Simulation summary

At the PET-OMat-S (machine-learned potential) level, Ti2Au2AlIn (space group P-4m2) shows an elastic stiffness coefficient c44 of 57.67 GPa, a Poisson's ratio (Voigt–Reuss–Hill average) of 0.307, a polycrystalline longitudinal sound velocity of 4.397 km/s, a polycrystalline transverse sound velocity of 2.321 km/s and a Debye temperature (elastic) of 284.4 K.

At the PET-OMat-S (machine-learned potential) level, CuCr3Ta2 (space group R-3m, #166) shows an elastic stiffness coefficient c44 of 80.93 GPa, a Poisson's ratio (Voigt–Reuss–Hill average) of 0.329, a polycrystalline longitudinal sound velocity of 5.278 km/s, a polycrystalline transverse sound velocity of 2.667 km/s and a Debye temperature (elastic) of 371.7 K.